Calculated properties

compound, system, theory, remark, result
pristine Mo(110), "band of the antisymmetric C-H stretch of CH3 bonded to Si (2 modes per cell) at the reacting site before the step F* + SiMe3* → SiMe3F (earlier: SiMe3F dissociates at its bond to F), lateral cell size 1.1 nm²", DFT-PBEsol, not checked against measurements, "infrared intensity (per cell, field normal to the surface) 2.3 km/mol"
α-cristobalite SiO2(101) with a single-silanol density of 4.9 nm⁻², "band of the Si-O stretch of OH bonded to Si (mixed with the motion of the slab's own bonds; the higher in wavenumber of 2 such; 3 modes per cell) at the reacting site before the step O-Hf(C5H5)2Cl* + H2O → O-Hf(C5H5)2(OH)* + HCl (earlier: HfCp2Cl2 binds at O-H and loses Cl as HCl), lateral cell size 1.6 nm²", DFT-PBEsol, not checked against measurements, "infrared intensity (per cell, field normal to the surface) 90 km/mol"
"hydroxylated α-Al2O3(0001), with 15.3 bridging OH per nm²", "band of the scissor of CH2 bonded to two C (one mode per cell) at the reacting site after the step O-H* + Ru(EtCp)2 → O-Ru(EtCp)* + EtCpH, 1.4 nm² cell", r²SCAN+rVV10, not checked against measurements; the product may have lower forms, "infrared intensity (per cell, field normal to the surface) 0.0 km/mol"
Si(110) slab with H atoms on the remaining surface sites, "band of the bend of SiH bonded to Ge and two Si (2 modes per cell) at the reacting site after the step GeH4(g) → GeH3* + H* (at two bonded surface atoms (bare Ge and bare Ge)), lateral cell size 1.3 nm²", r²SCAN+rVV10, not checked against measurements; the product may have lower forms, "infrared intensity (per cell, field normal to the surface) 1.4 km/mol"
β-Si3N4(0001) with NH2 and NH coverages of 6.0 and 6.0 nm⁻², "band of the rock of NH2 bonded to Si (the lower in wavenumber of 2 such; one mode per cell) at the reacting site after the step N-H* + HfI4 → N-HfI3* + HI, lateral cell size 1.5 nm²", DFT-PBEsol, "not checked against measurements; the product may have lower forms; rough, from few k-points", "infrared intensity (per cell, summed over both in-plane directions) 110 km/mol"
2×1-reconstructed (001) face of Si0.75Ge0.25 otherwise covered with hydrogen, "band of the symmetric Si-H stretch of SiH3 bonded to Si (2 modes per cell) at the reacting site after the step Si2H6(g) → SiH3* + SiH3* (at the two atoms of one dimer (bare Si and bare Si)), lateral cell size 2.4 nm²", DFT-PBEsol, "not checked against measurements; the product may have lower forms; rough, from few k-points", "infrared intensity (per cell, summed over both in-plane directions) 70 km/mol"
clean Si0.5Ge0.5(001)(2×1), "band of the umbrella of SiH3 bonded to Si (one mode per cell) at the reacting site after the step Si2H6(g) → Si2H5* + H* (at the two atoms of one dimer (bare Si and bare Si)), lateral cell size 2.5 nm²", DFT-PBEsol, not checked against measurements; the product may have lower forms, "infrared intensity (per cell, field normal to the surface) 1.6 km/mol"
amorphous InGaZnO4 with 6.9 OH per nm², "band of the bend of OH bonded to two Zn (the lower in wavenumber of 2 such; one mode per cell) at the reacting site after the step O-HfCl3* + H2O → O-HfCl2(OH)* + HCl (earlier: HfCl4 binds at O-H and loses Cl as HCl), 1.2 nm² cell", DFT-PBEsol, "not checked against measurements; one small patch, and a learned potential made the glass; other bonds also changed, which the equation doesn't show; the product may have lower forms; less sure, as it couples to atoms that were held; rough, from few k-points", "infrared intensity (per cell, summed over both in-plane directions) 100 km/mol"
pristine Ru(0001), "band of the antisymmetric N-C stretch of CH3 bonded to N (mixed with the rock of CH3 bonded to N; one mode per cell) at the reacting site after the step SiMe3* → SiMe2* + Me* (earlier: SiMe3(NMe2) dissociates at its bond to NMe2), lateral cell size 1.0 nm²", rev-vdW-DF2, not checked against measurements; the product may have lower forms, "infrared intensity (per cell, field normal to the surface) 0.0 km/mol"
pristine Co(0001), "band of the symmetric Co-N stretch of NH bonded to C and two Co (mixed with the motion of the slab's own bonds; one mode per cell) at the reacting site after the step aniline → NHPh* + H* (aniline dissociates at a bond to H), lateral cell size 0.8 nm²", r²SCAN+rVV10, not checked against measurements; the product may have lower forms, "infrared intensity (per cell, field normal to the surface) 0.9 km/mol"
"4H-SiC(0001), with one OH on each top Si atom", "band of the bend of OH bonded to Si (the higher in wavenumber of 2 such; one mode per cell) at the reacting site before the step O-H* + HfCl4 → O-HfCl3* + HCl, 1.0 nm² cell", r²SCAN+rVV10, not checked against measurements; an idealized termination, "infrared intensity (per cell, field normal to the surface) 370 km/mol"
pristine Rh(111), "band of the rock of CH3 bonded to C (mixed with the C-C stretch of CH3 bonded to C; the 2nd highest in wavenumber of 3 such; one mode per cell) at the reacting site before the step Et* + H* → C2H6 (earlier: C2H6 dissociates at a bond to H), lateral cell size 1.0 nm²", r²SCAN+rVV10, not checked against measurements, "infrared intensity (per cell, field normal to the surface) 1.0 km/mol"
"hydroxylated monoclinic HfO2(-111), with 2.3 terminal OH and 2.3 bridging OH per nm²", "band of the torsion of OH bonded to Hf (mixed with the motion of the slab's own bonds; one mode per cell) at the reacting site before the step O-H* + TaCl5 → O-TaCl4* + HCl, 1.3 nm² cell", r²SCAN+rVV10, "not checked against measurements; less sure, as it couples to atoms that were held", "infrared intensity (per cell, field normal to the surface) 22 km/mol"
AlN(10-10) surface with each top-layer Al capped by one OH and each top-layer N by one H, "band of the rock of CH3 bonded to N (mixed with the antisymmetric N-C stretch of CH3 bonded to N; the 3rd highest in wavenumber of 3 such; 6 modes per cell) at the reacting site after the step O-H* + Hf(NMe2)4 → O-Hf(NMe2)3* + HNMe2, lateral cell size 0.9 nm²", DFT-PBEsol, not checked against measurements; the product may have lower forms, "infrared intensity (per cell, field normal to the surface) 16 km/mol"
clean GaN(10-10), "band of the umbrella of CH3 bonded to N (the lower in wavenumber of 2 such; one mode per cell) at the reacting site after the step SiMe3(NMe2) → SiMe3* + NMe2*, lateral cell size 1.0 nm²", r²SCAN+rVV10, not checked against measurements; the product may have lower forms, "infrared intensity (per cell, field normal to the surface) 0.0 km/mol"
bare Ir(111), "band of the rock of CH2 bonded to two C (mixed with the rock of CH3 bonded to C; the higher in wavenumber of 2 such; one mode per cell) at the reacting site after the step Ru(EtCp)2 → C14H17Ru* + H* (Ru(EtCp)2 dissociates at a C-H bond of an ethyl's CH3), 1.0 nm² cell", DFT-PBEsol, not checked against measurements; the product may have lower forms, "infrared intensity (per cell, field normal to the surface) 0.0 km/mol"
pristine Al(111), "band of the rock of CH3 bonded to N (the 3rd highest in wavenumber of 4 such; 2 modes per cell) at the reacting site after the step SiMe3(NMe2) → SiMe3* + NMe2*, lateral cell size 1.1 nm²", DFT-PBEsol, not checked against measurements; the product may have lower forms, "infrared intensity (per cell, field normal to the surface) 0.0 km/mol"